First-principles data

Nb2Cu3Al (space group P63/mmc), (10-10) surface, 12.8 Å film | r2SCAN meta-GGA (remark: doubtful) | spin polarisation near the Fermi level -35.59 %
Ti$_{2}$CrIr (space group No. 123), neutral antisite Ir on the Cr sublattice, 32 atoms/cell | r2SCAN meta-GGA | spin polarisation near the Fermi level -60.71 % | largest spin moment on one atom 1.512 μB
Co$_{3}$Ag (space group No. 187), (11-20) slab, film 5.2 angstroms in thickness | HSE06 hybrid DFT (remark: doubtful) | spin polarisation near the Fermi level -2.67 %
Ti$_{2}$In$_{5}$, film with its surfaces parallel to the (100) planes, approximately 10 Å thick, with Cd on the outermost In sites | optB86b-vdW | spin polarisation near the Fermi level 12.62 % | largest spin moment on one atom 0.975 μB
FeRhPdZn (space group F-43m), (110) surface, 8.4 Å film | HISS (remark: doubtful) | spin polarisation near the Fermi level -23.81 %
Hf$_{3}$TaFe$_{4}$ (space group No. 123), neutral Hf-site vacancy (site 2 of 2), 32 atoms/cell | GGA-PBEsol (remark: doubtful: the cells may be in different spin or electronic states, so their differences needn't come from the stated change) | spin polarisation near the Fermi level 4.73 % | net spin moment of the cell 0.321 μB
Co$_{2}$Cu$_{3}$Al$_{2}$ (space group No. 160), (11-20) slab, film 5.2 angstroms in thickness | GGA-PBEsol (remark: doubtful) | spin polarisation near the Fermi level -44.10 %
L12 MnPt3 (space group Pm-3m), Co substituting for Mn, 1 in 8 | GGA-PBEsol | spin polarisation near the Fermi level 12.03 % | net spin moment of the cell 32.67 μB | largest spin moment on one atom 3.790 μB
Ir2ZnAl, (110) film, about 13 Å thick, with Co for the outermost Ir | HISS | spin polarisation near the Fermi level -1.11 % | largest spin moment on one atom 1.834 μB
Ru$_{2}$PtGa$_{3}$, film with its surfaces parallel to the (010) planes, ~13 Å thick ({110} of the parent cubic lattice), outermost Ru replaced by Fe | GGA-PBEsol | spin polarisation near the Fermi level -53.53 % | largest spin moment on one atom 2.338 μB
FePd$_{5}$, film with its surfaces parallel to the (010) planes, approximately 11 Å thick, with Ni on the outermost Pd sites | HSE06 hybrid DFT | spin polarisation near the Fermi level -38.19 % | largest spin moment on one atom 3.717 μB
PuGe$_{3}$ (space group No. 221), (111) slab, film 9.7 angstroms in thickness | r2SCAN meta-GGA (remark: not the ground state) | spin polarisation near the Fermi level 43.73 % | largest spin moment on one atom 5.061 μB
Ag$_{3}$Ni$_{3}$TeO$_{8}$ (space group No. 12), neutral Ag-site vacancy (site 2 of 2), 30 atoms/cell | GGA-PBEsol (remark: doubtful: the average over energy may be far from the value at the Fermi level itself, and can even change the other way) | spin polarisation near the Fermi level 81.56 %
Sr5BiAs2 (space group Fmmm), Ni substituting for As, 1 in 8 | r2SCAN meta-GGA | spin polarisation near the Fermi level -5.74 % | largest spin moment on one atom 0.154 μB
rhombohedral perovskite LaNiO$_{3}$, vanadium incorporated on the La sublattice, substituted fraction x = 1/8 | r2SCAN-L | spin polarisation near the Fermi level 35.22 %
Mg$_{4}$MnPd$_{5}$ (space group No. 123) | HSE06 hybrid DFT (remark: not the ground state) | spin polarisation near the Fermi level -1.00 % | largest spin moment on one atom 4.450 μB